DFT results

compound; space group; case; functional; remark; result
monoclinic NiPdSi2; P21/m; (001) surface, 17.8 Å film; r2SCAN; -; specific surface energy 1.80 J m-2
inverse Heusler Mn2RuSi; F-43m; (110) surface, 4.0 Å film; PBE; doubtful: it includes the strain energy of another functional's geometry; specific surface energy 2.54 J m-2
fcc titanium; -; (110) surface, 11.5 Å film; r2SCAN; -; DOS within ~0.2 eV of E_F 1.353 states/eV per atom
trigonal ordered MoSe1.5Te0.5; P3m1; neutral V_Mo (next to 3 Se and 3 Te), 24-atom cell; PBE; doubtful: the moment doesn't fit the electron count, so bands are partly filled on this k-mesh; calculated HOMO-LUMO gap 0.000 eV